DFT results

PBEsol + Landauer transport run on interstitial C at the asymmetric 31° grain boundary (-5 -3 4)/(-3 2 1) in θ-CuAl2, site ranked 68 of 95 from the most stable by a learned potential, 0.91 solute atoms per nm² (remark: the same calculation in r2SCAN missed its lab check on pure metals' clean boundaries; it moved off that site as it relaxed) finished: ΔRA relative to the clean boundary = 0.113 fΩ m², Sharvin-corrected specific resistance = 1.04 fΩ m², mean electron reflectance with the (-5 -3 4) grain as the incident side = 51.3 %, mean electron reflectance with the (-3 2 1) grain as the incident side = 49.8 %, Landauer conductance per unit area = 0.4842 ×10¹⁵ S/m²
r2SCAN + Landauer transport run on CsCl-type NiAl Σ3 (111)[1-10] symmetric tilt boundary with interstitial F, 1.76 solute atoms per nm² (remark: this method missed its lab check on pure metals' clean boundaries; may not be converged) finished: ΔRA relative to the clean boundary = 0.183 fΩ m², Sharvin-corrected specific resistance = 0.882 fΩ m², 1 − T̄ (T̄ = mean electron transmission probability) = 48.8 %, Landauer conductance per unit area = 0.5532 ×10¹⁵ S/m²
LAK + Landauer transport run on S occupying Si sites at the (131) twin plane in C54 TiSi2, 2.74 solute atoms per nm², with a the shortest axis and c the longest (remark: the same calculation in r2SCAN missed its lab check on pure metals' clean boundaries; may not be converged) finished: ΔRA relative to the clean boundary = 0.23 fΩ m², Sharvin-corrected specific resistance = 2.14 fΩ m², 1 − T̄ (T̄ = mean electron transmission probability) = 57.3 %, Landauer conductance per unit area = 0.2681 ×10¹⁵ S/m²
r2SCAN + Landauer transport run on Ti at the Σ3 (112)[1-10] symmetric tilt grain boundary (coherent twin) in bcc Mo, substituting for Mo, 1.37 solute atoms per nm² (remark: this method missed its lab check on pure metals' clean boundaries; the solute hardly binds there; the solute's site lies off the boundary plane; may not be converged) finished: ΔRA relative to the clean boundary = 0.052 fΩ m², Sharvin-corrected specific resistance = 0.713 fΩ m², 1 − T̄ (T̄ = mean electron transmission probability) = 46.1 %, Landauer conductance per unit area = 0.6467 ×10¹⁵ S/m²
PBEsol + Landauer transport run on H at the 52.2° Σ75 (3 -4 0)/(2 -11 10) asymmetric GB in bcc W, lowest arrangement found, 2.66 solute atoms per nm² (remark: the same calculation in r2SCAN missed its lab check on pure metals' clean boundaries) finished: ΔRA relative to the clean boundary = 0.015 fΩ m², Sharvin-corrected specific resistance = 1.49 fΩ m², mean electron reflectance with the (3 -4 0) grain as the incident side = 56.8 %, mean electron reflectance with the (2 -11 10) grain as the incident side = 57.4 %, Landauer conductance per unit area = 0.3829 ×10¹⁵ S/m²
r2SCAN + Landauer transport run on interstitial oxygen in the asymmetric (2 -3 5)/(-1 0 -1) boundary with 104° misorientation in MnP-structured NiSi, site ranked 3 of 156 from the most stable by a learned potential, 0.79 solute atoms per nm² (remark: this method missed its lab check on pure metals' clean boundaries; the solute changed the boundary's structure; may depend on the cell's size; may not be converged) finished: ΔRA relative to the clean boundary = -0.224 fΩ m², Sharvin-corrected specific resistance = 1.71 fΩ m², mean electron reflectance with the (2 -3 5) grain as the incident side = 48.8 %, mean electron reflectance with the (-1 0 -1) grain as the incident side = 52.6 %, Landauer conductance per unit area = 0.2958 ×10¹⁵ S/m²
LAK + Landauer transport run on substitutional Si on the Al site at the Σ5(310)[001] symmetric tilt grain boundary of CsCl-type RuAl, 1.18 solute atoms per nm² (remark: the same calculation in r2SCAN missed its lab check on pure metals' clean boundaries; may not be converged) finished: ΔRA relative to the clean boundary = 0.070 fΩ m², Sharvin-corrected specific resistance = 2.64 fΩ m², 1 − T̄ (T̄ = mean electron transmission probability) = 77.4 %, Landauer conductance per unit area = 0.2935 ×10¹⁵ S/m²
LDA + Landauer transport run on ruthenium impurity at the Σ5 (210)[001] symmetric tilt boundary in fcc copper, substituting for Cu, 7.0 solute atoms per nm² (remark: the same calculation in r2SCAN missed its lab check on pure metals' clean boundaries; what a magnetic solute adds depends strongly on the functional; the functionals differ on the solute's moment; may not be converged; its magnetic state is unsure) finished: ΔRA relative to the clean boundary = 0.62 fΩ m², Sharvin-corrected specific resistance = 0.757 fΩ m², 1 − T̄ (T̄ = mean electron transmission probability) = 46.8 %, Landauer conductance per unit area = 0.6182 ×10¹⁵ S/m²
PBEsol + Landauer transport run on Mo at the (10-11)[1-210] symmetric tilt grain boundary in hcp Ru, substituting for Ru, 7.6 solute atoms per nm² (remark: the same calculation in r2SCAN missed its lab check on pure metals' clean boundaries; may not be converged) finished: ΔRA relative to the clean boundary = 0.157 fΩ m², Sharvin-corrected specific resistance = 0.441 fΩ m², 1 − T̄ (T̄ = mean electron transmission probability) = 41.6 %, Landauer conductance per unit area = 0.9440 ×10¹⁵ S/m²
r2SCAN + Landauer transport run on nitrogen impurity at the Σ5 (210)[001] symmetric tilt boundary in fcc rhodium, interstitial, 1.24 solute atoms per nm² (remark: this method missed its lab check on pure metals' clean boundaries; may not be converged) finished: ΔRA relative to the clean boundary = 0.031 fΩ m², Sharvin-corrected specific resistance = 0.340 fΩ m², 1 − T̄ (T̄ = mean electron transmission probability) = 44.5 %, Landauer conductance per unit area = 1.308 ×10¹⁵ S/m²
LAK + Landauer transport run on C at an interstitial site of the asymmetric (1 -5 5)/(-7 -1 1) grain boundary (Σ17, 61.9°) in fluorite CoSi2, site ranked 35 of 107 from the most stable by a learned potential, 0.99 solute atoms per nm² (remark: the same calculation in r2SCAN missed its lab check on pure metals' clean boundaries; it moved off that site as it relaxed; may depend on the cell's size; may not be converged) finished: ΔRA relative to the clean boundary = 0.42 fΩ m², Sharvin-corrected specific resistance = 3.51 fΩ m², mean electron reflectance with the (1 -5 5) grain as the incident side = 73.7 %, mean electron reflectance with the (-7 -1 1) grain as the incident side = 73.3 %, Landauer conductance per unit area = 0.2093 ×10¹⁵ S/m²
r2SCAN + Landauer transport run on oxygen at the Σ3 (111) coherent twin boundary with a [1-10] tilt axis in fcc aluminum, interstitial, 7.24 solute atoms per nm² (remark: this method missed its lab check on pure metals' clean boundaries; the solute hardly binds there; the solute's site lies off the boundary plane; may not be converged) finished: ΔRA relative to the clean boundary = 0.681 fΩ m², Sharvin-corrected specific resistance = 0.817 fΩ m², 1 − T̄ (T̄ = mean electron transmission probability) = 53.3 %, Landauer conductance per unit area = 0.6522 ×10¹⁵ S/m²
r2SCAN + Landauer transport run on substitutional Ru on the Si site at the (112)[1-10] symmetric tilt grain boundary of C11b MoSi2, 1.22 solute atoms per nm² (remark: this method missed its lab check on pure metals' clean boundaries; may not be converged; sensitive to the cell, as the crystal has few channels) finished: ΔRA relative to the clean boundary = 29.6 fΩ m², Sharvin-corrected specific resistance = 44.5 fΩ m², 1 − T̄ (T̄ = mean electron transmission probability) = 85.2 %, Landauer conductance per unit area = 0.01917 ×10¹⁵ S/m²
r2SCAN + Landauer transport run on Zn segregated to the Σ11 (113)[1-10] symmetric tilt GB in face-centred cubic Ir, substituting for Ir, 8.16 solute atoms per nm² (remark: this method missed its lab check on pure metals' clean boundaries; may not be converged) finished: ΔRA relative to the clean boundary = 0.423 fΩ m², Sharvin-corrected specific resistance = 0.708 fΩ m², 1 − T̄ (T̄ = mean electron transmission probability) = 59.1 %, Landauer conductance per unit area = 0.8343 ×10¹⁵ S/m²
PBEsol + Landauer transport run on Cl on the Al site at the Σ5 (310)[001] symmetric tilt grain boundary of L1_2 Al3Sc, 1.89 solute atoms per nm² (remark: the same calculation in r2SCAN missed its lab check on pure metals' clean boundaries; may not be converged) finished: ΔRA relative to the clean boundary = 0.010 fΩ m², Sharvin-corrected specific resistance = 1.77 fΩ m², 1 − T̄ (T̄ = mean electron transmission probability) = 50.7 %, Landauer conductance per unit area = 0.2862 ×10¹⁵ S/m²